crystal; symmetry; system; method; remark; log10 of the solubility in O atoms per host atom (100 °C); log10 of the solubility in O atoms per host atom (400 °C); log10 of the solubility in O atoms per host atom (800 °C)
Ta4N5; No. 87; O_i center, p(O2) = 1 bar, compound formation neglected; r2SCAN; not checked against measurements; -13.3; -9.7; -7.9
V2N; P-31m; interstitial O, under 1 bar each of H2O and H2, if no compound forms; PBEsol on rescaled r2SCAN geometries; not checked against measurements; -3.6; -3.0; -2.6
Nb4N3; No. 139; O_i center, O kicks out one N and occupies its site, O2 partial pressure of 1 bar, neglecting compound formation; RPBE on rescaled r2SCAN geometries; "not checked against measurements; the lowest interstitial has a host atom off its site, which may take a high barrier to reach; in the undisturbed crystal it would dissolve less, bind to vacancies more strongly and perhaps move faster; beyond the dilute limit, so only a formal value"; 22.2; 10.4; 4.9
ZrSi2 (zirconium disilicide); No. 63; O_i center, p(O2) = 1 bar, compound formation neglected; r2SCAN+rVV10 on rescaled r2SCAN geometries; "not checked against measurements; beyond the dilute limit, so only a formal value"; 15.4; 6.4; 2.3
TiC (titanium carbide); No. 225; O_i center, O kicks out one C and occupies its site, O2 partial pressure of 1 bar, neglecting compound formation; RPBE on rescaled r2SCAN geometries; "not checked against measurements; beyond the dilute limit, so only a formal value"; 6.0; 1.5; -0.5